Simulation summary

At the DFT-r2SCAN level, O-site H (H_O) in a low-density amorphous InGaZnO4 model (4.75 g/cm³) (q = -1, d(H–In) = 1.85 Å, 2.04 Å, d_min(H···O) = 2.77 Å) (remark: a learned potential made the glass; this method's wavenumbers just missed their lab check) shows a highest harmonic wavenumber of H of 1401 cm-1 and a Bader charge of H of -0.45 e.